PBE gives RhCoNi3 in Imm2 (remark: doubtful: it includes the strain energy of another functional's geometry) a ΔE_mix vs. Immm RhCo4 and Immm RhNi4 of -8.255 meV per atom.
PBE+D3(BJ) predicts that ZrSnS2Se2 in Pm has a lowest zone-center optical phonon frequency (negative if imaginary) of 38.12 1/cm.
PBEsol gives Zr substituting for Lu in rock-salt LuSe in Fm-3m (1 in 16) (remark: doubtful: it includes the strain energy of another functional's geometry) a ΔE_sub of 0.9 eV.
PBE+D3(BJ) gives the Sr-Mg compound SrMg3 in P6_3/mmc, No. 194 a calculated E_gap of 0.0 eV.
r2SCAN+D3(BJ) predicts that a two-dimensional crystal of CuSe (copper selenide) in P4/nmm, No. 129 (layer count 3) has an energy of cleavage of 0.7 J/m2.
PBEsol gives ordered K0.5Na0.25Li0.25TaO3 in Amm2, No. 38 a CBM effective mass of 0.46 m_0.
LDA predicts that the (0001) surface plane of gray antimony (Sb) (11.0 Å thick film) (remark: doubtful) has a N(E) within ~0.2 eV of EF of 0.064 states/eV per atom.
vdW-DF-cx predicts that a (0001)-oriented ilmenite CdSnO3 surface (20.0 Å thick film) (remark: doubtful: it includes the strain energy of another functional's geometry) has a γ_surf of 0.9 J/m2.